We ran r2SCAN with semicore states on an O atom (bonded to 1 In and 3 Zn at 1.96 to 2.22 Å) in amorphous InGaZnO4 (cooled at 270 K/ps) (defect-free, quenched sample 6) (remark: such values missed their lab check; a learned potential made the glass; the sign means little, as η is near 1) and found that its ¹⁷O quadrupole coupling constant (C_Q) is -3.45 MHz.